DFT results

| Compound | Symmetry | Case | Functional | Length of the most stretched Cd–Se bond at 0% tensile strain [angstrom] | Length of the most stretched Cd–Se bond at 1% tensile strain [angstrom] | Length of the most stretched Cd–Se bond at 2.5% tensile strain [angstrom] | Length of the most stretched Cd–Se bond at 5% tensile strain [angstrom] | Length of the most stretched Cd–Se bond at 7.5% tensile strain [angstrom] | Length of the most stretched Cd–Se bond at 10% tensile strain [angstrom] |
|---|---|---|---|---|---|---|---|---|---|
| cadmium selenide | F-43m | in tension along [100], other stresses relaxed | r2SCAN | 2.654 | 2.656 | 2.658 | 2.664 | 2.670 | 2.678 |